First-principles data

| formula | symmetry | system | functional | remark | result |
|---|---|---|---|---|---|
| Fe1 Mn1 Si2 Y1 | I-4m2 | - | PBEsol | - | bulk modulus 151 GPa |
| Ag3 Se3 Sr1 | R-3 | neutral Sr interstitial, 28-atom cell, μi = μi(pure element) | r2SCAN+SOC | doubtful: it includes the strain energy of another functional's geometry | defect formation energy -5.73 eV |